DFT results

A vanadium antisite on the Cu site in VCu₂RbS₄ in Ama2 (4b position, fractional coordinates 0.25, 0.4, 0.25) was studied in r2SCAN with HSE06 band edges (remark: further charges may be stable), where its zero-phonon line energy E_ZPL for capture of a hole by the defect with charge -1 equals 1.79 eV, its relaxation energy for hole capture in charge state -1 equals 0.18 eV, its luminescence band maximum for radiative capture of a hole by the defect with charge -1 equals 1.61 eV and its emission linewidth at 300 K for hole capture by the -1 charge state equals 0.23 eV. Within r2SCAN with HSE06 band edges, an As antisite on the Al site (AsAl) in luzonite AlGa₃As₄ is found to have a zero-phonon line energy E_ZPL for capture of a hole by the defect with charge 0 of 0.97 eV, a relaxation energy for hole capture in charge state 0 of 0.10 eV, a luminescence band maximum for radiative capture of a hole by the defect with charge 0 of 0.87 eV and an emission linewidth at 300 K for hole capture by the 0 charge state of 0.17 eV. Within DFT (r2SCAN), the (001) surface plane of Al₄RhLa₂Ge₂ in I4/mmm (terminated by La over Ge) is found to have an azimuthally averaged tensile surface stress of 0.0 N/m. Within r2SCAN+rVV10, an excess electron self-trapped as a small polaron in C₁₄H₆K₂O₁₈Tb₂ in P1̄ (remark: the carrier may be free) is found to have a polaron binding energy of 0.95 eV, an energy level below the conduction band minimum of 2.05 eV and an energy cost of the lattice distortion of 1.10 eV. Within DFT (r2SCAN), the (001) surface plane of K₂CdCr₂O₈·2H₂O in P1̄ (terminated by H over 2 O, from the bulk band edges) is found to have an ionization energy of 7.36 eV. The Zn vacancy (VZn) in ZnTmCsSe₃ in Cmcm (growth conditions giving the lowest defect formation energy) was studied in r2SCAN+rVV10 with HSE06 band edges (remark: further charges may be stable), where its E_form at the VBM (q = +2) equals 1.15 eV, its E_form at the VBM (q = 0) equals 1.51 eV, its E_form at the VBM (q = -1) equals 1.91 eV and its E_form at the VBM (q = -2) equals 3.00 eV. Within hybrid DFT (HSE06), the Na–In complex (NaSn–InSn) in α-SnO in P4/nmm (remark: shallow levels aren't counted) is found to have a highest charge state in which the defect is stable of 0 e and a most negative stable charge state of -2 e. The (101) surface of SrMg4Pd in Pmma (ending in Mg over Sr) was studied in DFT (r2SCAN), where its work function φ equals 3.16 eV.